Computed values

Formula, Symmetry, Case, Functional, Remark, Formation energy [eV]
Fe3 Pd2 Pt1, "Pmmm, no. 47", "neutral Pd vacancy, 36-atom supercell, referenced to the pure elements", DFT-PBEsol, -, 2.33
Mg2 Pd1 Sr1, "Cmcm, no. 63", "neutral Mg vacancy, 32-atom supercell, referenced to the pure elements", r²SCAN+D3(BJ)-ATM+SOC, doubtful: it includes the strain energy of another functional's geometry, 1.30